Calculated properties

formula  system  theory  remark  result
transition state for diffusion of H into the Al-terminated γ-TiAl(110) surface  indices of the four-atom cell, 1.5 H atoms/nm², between its most stable site on the surface and that up to 2.15 Å deep  rev-vdW-DF2  -  vibrational frequency of H in the fixed host (lower of two modes across the path) 1421 cm⁻¹; vibrational frequency of H in the fixed host (higher of two modes across the path) 1701 cm⁻¹
Mo(110) with one threefold-site O atom per two top-layer Mo atoms (2×1 periodicity)  Cl atom (bonded to Ti, and to Mo of the surface) of intact adsorbed TiCl4, at a coverage of 0.89/nm²  r²SCAN on r²SCAN+rVV10 geometries  partly dissociated, with a bond stretched by over 18%; at best metastable, as a reacted form is lower  Bader charge of Cl (ground state) -0.58 e; Bader charge of Cl (with the core hole, counting its charge) -0.03 e; adsorbate's gain of Bader electrons with the core hole (which overstates the charge transfer) 0.60